Simulation summary

Crystal; Space group; System; Method; Remark; Configurational energy relative to the ordered Pm structure containing 60% unlike pairs [meV atom⁻¹]
In2Ga3Al3N8; Pm; Pm order with 53% unlike pairs; LAK; doubtful: it includes the strain energy of another functional's geometry; -0.187